DFT results

Q: What does PBEsol give for FeRh4Si2 (No. 166) (remark: without LO-TO splitting)?
A: The top zone-centre optical mode is 339 1/cm.

Task: estimate the PBEsol result for a (11-20)-oriented AlBa2Zn surface (No. 160) (slab thickness = 8.9 Å).
Answer: density of states N(E) averaged over approximately E_F ± 0.2 eV 1.166 states/eV per atom

Task: estimate the r²SCAN+rVV10 result for a (11-20)-oriented FrLuSe2 surface (No. 166) (slab thickness = 8.2 Å).
Answer: surface energy per unit area 0.6 J/m^2

Task: estimate the HSE06 result for S4SnZr (No. 31).
Answer: computed bandgap energy 0.9 eV

Q: What does r²SCAN+SOC give for V_Ir (q = 0) in Ge2IrMgSr (No. 119) (supercell of 25 atoms)?
A: The density of states N(E) averaged over approximately E_F ± 0.4 eV is 0.483 states/eV per atom.

Q: What does B3PW91 give for Sn2Ge3Se4Te (Cm) (remark: doubtful)?
A: The computed widest DOS gap near the Fermi level E_F is 0.617 eV and the computed energy separation between the highest filled and lowest empty states is 0.617 eV.

Q: What does HISS give for the (11-20) surface of cesium hexafluoroaurate(V) (CsAuF6) (No. 148) (slab thickness = 4.0 Å)?
A: The conduction band minimum below the vacuum level is 5.8 eV.

Q: What does PBEsol give for a (110)-oriented CuSbSn surface (No. 216) (slab thickness = 11.4 Å)?
A: The computed bandgap energy is 0.0 eV.

Task: estimate the r²SCAN result for V_Cd (q = 0) in Cd2Pb2Se5Sn (No. 12) (supercell of 30 atoms).
Answer: average outward breathing displacement of the defect's nearest neighbours 0.144 Å and largest host-atom relaxation distance 0.319 Å

Q: What does HISS give for a (11-20)-oriented AgPSr surface (No. 194) (slab thickness = 8.7 Å)?
A: The computed minimum direct energy gap is 1.141 eV.

Q: What does r²SCAN give for NbMo3WAl (Cm)?
A: The density of states N(E) averaged over approximately E_F ± 0.4 eV is 0.671 states/eV per atom and the Mo4WAl–Nb4WAl mixing energy (C2/m endmembers as reference) is -4.454 meV per atom.

Q: What does HSE06 give for a neutral O vacancy (next to 2 Ta and 1 Ti) in MgTiTa2O8 (C2) (48-atom cell)?
A: The average outward breathing displacement of the defect's nearest neighbours is -0.020 Å and the largest host-atom relaxation distance is 0.222 Å.

Task: estimate the r²SCAN+D3(BJ) result for a (11-20)-oriented BaCuSb surface (No. 194) (slab thickness = 4.5 Å).
Answer: surface energy per unit area 0.8 J/m^2

Task: estimate the r²SCAN result for a (110)-oriented CdMgSSe surface (No. 123) (slab thickness = 10.9 Å).
Answer: surface energy per unit area 0.3 J/m^2

Task: estimate the MGGAC result for AsPd2Te (No. 187).
Answer: density of states N(E) averaged over approximately E_F ± 0.2 eV 0.543 states/eV per atom

Q: What does HSEsol+SOC give for a sheet of Bi3InSb2Te9 (Cm) (2 layers)?
A: The computed minimum direct energy gap is 0.423 eV.